Calculated properties

Within DFT-PBE, InAlNSb (P3m1) is found to have an a-axis lattice constant of 3.940 Å, a cell length c of 6.609 Å, a theoretical density of 5.188 g cm⁻³, an average distance from each atom to its closest neighbor of 2.175 Å and a minimum interatomic distance of 1.872 Å.
I at the Te position (I_Te) (site 1 of 4) in WTe2 (Pmn21) (6.25% I-doped) was studied in PBE+D3(BJ), where its a-axis lattice constant equals 3.496 Å, its unit-cell edge length b equals 6.245 Å, its cell length c equals 13.82 Å, its mean dopant-site bond length (CN = 3) equals 2.854 Å and its change in cell volume per atom equals 1.728 %.
Within DFT-PBEsol, TaSi4C5 (P3m1) is found to have an a-axis lattice constant of 3.135 Å and a cell length c of 13.04 Å.
Within rev-vdW-DF2, Br at the Te position (Br_Te) (6-fold site) in SnSb2Te4 (R-3m) (1 out of 16) is found to have an a-axis lattice constant of 4.388 Å, a cell length c of 41.23 Å, a mean dopant-site bond length (CN = 6) of 3.225 Å and a change in cell volume per atom of 0.446 %.